Simulation summary

DFT (r2SCAN) run on tantalum nickel boride (Ta2Ni21B6) in No. 225, As at infinite dilution (remark: it replaces Ta) finished: heat of solution at saturation = -0.07 eV, change of volume = -1.1 Å³ per solute atom
DFT (r2SCAN) run on Ti3Al (trititanium aluminide) in No. 59, Cu at infinite dilution (remark: it replaces Al) finished: heat of solution at saturation = 0.52 eV, change of volume = -4.4 Å³ per solute atom
r²SCAN+rVV10 run on Bi3Se4 in R-3m, dilute As solute (remark: it replaces Se) finished: heat of solution at saturation = -0.37 eV, change of volume = -8.1 Å³ per solute atom
DFT (r2SCAN) run on thorium gold silicide (ThAuSi) in No. 187, P at infinite dilution (remark: it replaces Si) finished: heat of solution at saturation = 0.73 eV, change of volume = -2.6 Å³ per solute atom